Simulation summary

| Crystal | Space group | Method | Remark | net spin moment [μB/atom] |
|---|---|---|---|---|
| monoclinic PbTi3O7 | Cm, no. 8 | HSE06 hybrid DFT | - | 0.00 |
| orthorhombic Ni4Bi3 | Cmcm, no. 63 | r²SCAN+rVV10 | - | 0.00 |
| SrSnSe2 | C2/c | r²SCAN+rVV10 | - | 0.00 |
| hexagonal MnSi2CN2 | P6_3mc, no. 186 | r2SCAN meta-GGA | - | 0.00 |
| cubic LiTl2CoF6 | Fm-3m, no. 225 | r2SCAN meta-GGA | the magnetic order is undecided | 0.40 |
| rhombohedral Hg4ZnBr10 | R-3m, no. 166 | r²SCAN+rVV10 | - | 0.00 |
| monoclinic CaSc4O6 | C2/m, no. 12 | r2SCAN meta-GGA | - | 0.00 |
| Na2MgTe2 | Ibam | r²SCAN+rVV10 | - | 0.00 |
| hexagonal Ga2PSe | P6_3/mmc, no. 194 | r²SCAN+rVV10 | - | 0.00 |
| rhombohedral Tl2Te (thallous telluride) | R-3m, no. 166 | HSE06+D3 | - | 0.00 |
| trigonal Na11Ca2Sc2As3 | P-3m1, no. 164 | r2SCAN meta-GGA | - | 0.00 |
| Ti4ZnB6 | P-6m2 | r2SCAN meta-GGA | - | 0.00 |
| monoclinic HgCd3SnTe6 | Cc, no. 9 | HSE06 hybrid DFT | - | 0.00 |
| tetragonal Li2CaYPd2PbBi | P-4m2, no. 115 | r²SCAN+rVV10 | - | 0.00 |
| rhombohedral TlScO3 | R3c, no. 161 | r2SCAN meta-GGA | - | 0.00 |
| CaTa3ON5 | Ama2 | HSE06 hybrid DFT | - | 0.00 |
| tetragonal PdPt2S3 | P4_2/mmc, no. 131 | r2SCAN meta-GGA | - | 0.00 |
| monoclinic Os8Ga4Sn3Ge6 | C2/c, no. 15 | r2SCAN meta-GGA | - | 0.00 |
| monoclinic SrTa2N4 | P2_1/c, no. 14 | HSE06 hybrid DFT | - | 0.00 |
| rhombohedral YAgMgTe3 | R3m, no. 160 | r2SCAN meta-GGA | - | 0.00 |
| orthorhombic KVWO6 | P2_12_12_1, no. 19 | r2SCAN meta-GGA | - | 0.00 |
| rhombohedral Sc3BN | R-3m, no. 166 | r2SCAN meta-GGA | the magnetic order is undecided | 0.03 |
| rhombohedral BiSbO3 | R3c, no. 161 | HSE06 hybrid DFT | - | 0.00 |
| monoclinic MgBe2S3 | Cc, no. 9 | r²SCAN+rVV10 | - | 0.00 |
| orthorhombic SmInS3 | Pnma, no. 62 | HSE06+D3 | 4f moments left out | 0.00 |
| tetragonal Ra2ZrO4 | I4/mmm, no. 139 | HSE06 hybrid DFT | - | 0.00 |
| Co5GaB2 | I4/mcm | r2SCAN meta-GGA | the magnetic order is undecided | 0.64 |
| orthorhombic CsBa5Ta4Nb2O18 | Pmmm, no. 47 | r2SCAN meta-GGA | - | 0.00 |
| orthorhombic MgB4 (magnesium tetraboride) | Pnma, no. 62 | HSE06 hybrid DFT | - | 0.00 |
| orthorhombic KNaGa2BiSb7 | Pmn2_1, no. 31 | r²SCAN+rVV10 | - | 0.00 |
| MgPtGe | F-43m | DFT (PBEsol) | - | 0.00 |
| orthorhombic MgCo2O4 (magnesium cobaltite) | Cmcm, no. 63 | r2SCAN meta-GGA | - | 0.00 |